At the r²SCAN+rVV10 level, hexagonal PaSc (No. 187) shows a magnetization M of 0.00 μ_B/atom.